DFT results

* Si2N2O (space group Cmc21), Al on Si's site, net spin 1 μB at charge 0 and 0 μB at charge -1: HSE06 hybrid DFT (remark: from an extrapolated curve; such barriers missed their lab check, and real ones can be far lower) hole capture barrier Eb (classical, CCD, initial charge state q = -1) 0.00 eV, Marcus barrier for hole capture in charge state -1 0.00 eV
* zinc-blende SiGe, substitutional Pt on the Si site (Pt_Si), atomically ordered alloy, net magnetization 1 μB/cell (q = +1), 2 μB/cell (q = 0): DD-r2SCAN (remark: the same atoms are lower as another defect; the spin is unsure; from an extrapolated curve; such barriers missed their lab check, and real ones can be far lower) classical electron capture barrier at charge +1 from the configuration coordinate diagram 1.23 eV, hole capture barrier Eb (classical, CCD, initial charge state q = 0) 0.22 eV
* baddeleyite-type HfO2, substitutional Br on the O site (Br_O), O site in a shell of 3 Hf, mean radius 2.08 Å, charge states +4 and +3 with net moments of 1 μB and 0 μB respectively: HISS (remark: it has rearranged away from the named sites; one charge is never the lowest (negative U); the host also self-traps holes; such barriers missed their lab check, and real ones can be far lower) hole capture barrier Eb (classical, CCD, initial charge state q = +3) 0.11 eV, Marcus barrier for hole capture in charge state +3 0.11 eV
* 4H-SiC, substitutional Cd on the Si site (Cd_Si), at the h site of Si, total magnetic moment 1 μ_B for q = -1 and 0 μ_B for q = -2: DD-r2SCAN (remark: from an extrapolated curve; such barriers missed their lab check, and real ones can be far lower) hole capture barrier Eb (classical, CCD, initial charge state q = -2) 1.51 eV
* monoclinic ZrO2 (space group No. 14), substitutional Ru on the Zr site (Ru_Zr), total magnetization (μB): 1 for q = -3, 0 for q = -4, metastable minimum for q = -3: r2SCAN meta-GGA (remark: one charge is never the lowest (negative U); a lower electronic state was found; the carrier changes its orbital on the way; one vibration describes it poorly; such barriers missed their lab check, and real ones can be far lower) classical electron capture barrier at charge -3 from the configuration coordinate diagram 0.39 eV, ΔEb for e⁻ capture (Marcus), initial charge state -3 0.16 eV
* InGaZnO4 (space group P2/m), vacancy of O next to a vacancy of Zn, with its cations ordered, on the O site with 2 Ga + 2 Zn neighbours at a mean 1.99 Å, net spin 0 μB at charge +2 and 1 μB at charge +1, in a metastable form at charge +1: DD-r2SCAN (remark: one charge is never the lowest (negative U); from an extrapolated curve; such barriers missed their lab check, and real ones can be far lower) classical electron capture barrier at charge +2 from the configuration coordinate diagram 0.08 eV, ΔEb for e⁻ capture (Marcus), initial charge state +2 0.11 eV, Marcus barrier for hole capture in charge state +1 0.94 eV
* β-Si3N4, N-site vacancy (V_N), N site in a shell of 3 Si, mean radius 1.73 Å, charge states +2 and +1 with net moments of 1 μB and 0 μB respectively: r2SCAN meta-GGA (remark: one charge is never the lowest (negative U); one charge would lose its carrier to a band; such barriers missed their lab check, and real ones can be far lower) hole capture barrier Eb (classical, CCD, initial charge state q = +1) 0.65 eV
* β-Ga2O3 (space group C2/m), Tc on Ga's site, on the Ga site with 6 O neighbours at a mean 2.00 Å, net spin 1 μB at charge +3 and 2 μB at charge +2, in a metastable form at charge +3: DD-r2SCAN (remark: the host also self-traps holes; such barriers missed their lab check, and real ones can be far lower) hole capture barrier Eb (classical, CCD, initial charge state q = +2) 0.04 eV, Marcus barrier for hole capture in charge state +2 0.05 eV
* sapphire (Al2O3), substitutional Br on the O site (Br_O), total spin moment of 1 μB in the 0 charge state and 0 μB in the -1 charge state: HISS (remark: one charge is never the lowest (negative U); such barriers missed their lab check, and real ones can be far lower) classical electron capture barrier at charge 0 from the configuration coordinate diagram 0.04 eV, ΔEb for e⁻ capture (Marcus), initial charge state 0 0.04 eV
* GaN, gallium–nitrogen divacancy (V_Ga–V_N), total spin moment of 1 μB in the -1 charge state and 0 μB in the -2 charge state: HSE06 hybrid DFT (remark: the carrier changes its orbital on the way; from an extrapolated curve; such barriers missed their lab check, and real ones can be far lower) hole capture barrier Eb (classical, CCD, initial charge state q = -2) 0.81 eV
* Ge, Bi–vacancy pair (E center) (Bi_Ge–V_Ge), total spin moment of 2 μB in the -1 charge state and 1 μB in the -2 charge state: DD-r2SCAN (remark: the spin is unsure; depends on the cell's size; from an extrapolated curve; such barriers missed their lab check, and real ones can be far lower) classical electron capture barrier at charge -1 from the configuration coordinate diagram 0.61 eV
* HfZrO4 (space group No. 7), substitutional Ga on the Hf site (Ga_Hf), total spin moment of 1 μB in the -2 charge state and 0 μB in the -3 charge state: HISS (remark: one charge is never the lowest (negative U); the same atoms are lower as another defect; such barriers missed their lab check, and real ones can be far lower) classical electron capture barrier at charge -2 from the configuration coordinate diagram 0.13 eV, ΔEb for e⁻ capture (Marcus), initial charge state -2 0.13 eV
* wurtzite AlN (space group P63mc), Sn on Al's site, net spin 1 μB at charge 0 and 0 μB at charge -1: DD-r2SCAN (remark: one charge is never the lowest (negative U); one vibration describes it poorly; such barriers missed their lab check, and real ones can be far lower) classical electron capture barrier at charge 0 from the configuration coordinate diagram 0.04 eV, ΔEb for e⁻ capture (Marcus), initial charge state 0 0.02 eV, Marcus barrier for hole capture in charge state -1 2.20 eV
* bixbyite In2O3 (space group No. 206), substitutional vanadium on the In site, In site in a shell of 6 O, mean radius 2.19 Å, charge states +2 and +1 with net moments of 0 μB and 1 μB respectively: r2SCAN meta-GGA (remark: the host also self-traps holes; such barriers missed their lab check, and real ones can be far lower) hole capture barrier Eb (classical, CCD, initial charge state q = +1) 0.08 eV
* α-quartz SiO2 (space group P3221), Zr on Si's site, net spin 0 μB at charge 0 and 1 μB at charge -1: DD-r2SCAN (remark: the same atoms are lower as another defect; from an extrapolated curve; such barriers missed their lab check, and real ones can be far lower) classical electron capture barrier at charge 0 from the configuration coordinate diagram 0.04 eV, ΔEb for e⁻ capture (Marcus), initial charge state 0 0.03 eV
* diamond cubic Si (space group Fd-3m), As on Si's site next to interstitial C, net spin 0 μB at charge +1 and 1 μB at charge 0, in a metastable form at charge 0: HISS (remark: from an extrapolated curve; such barriers missed their lab check, and real ones can be far lower) hole capture barrier Eb (classical, CCD, initial charge state q = 0) 1.08 eV